Calculated properties

According to HSE06, gold monosulfide (space group P2<sub>1</sub>/c) has a calculated band gap E<sub>g</sub> of 0.9 eV.